DFT (r2SCAN) gives La4Cu2O (I4/mmm) an imaginary dielectric function ε_2 (interband only) at 0.5 eV of 41, an imaginary dielectric function ε_2 (interband only) at 0.75 eV of 35, an imaginary dielectric function ε_2 (interband only) at 1 eV of 30, an imaginary dielectric function ε_2 (interband only) at 1.25 eV of 22, an imaginary dielectric function ε_2 (interband only) at 1.5 eV of 18 and an imaginary dielectric function ε_2 (interband only) at 2 eV of 17.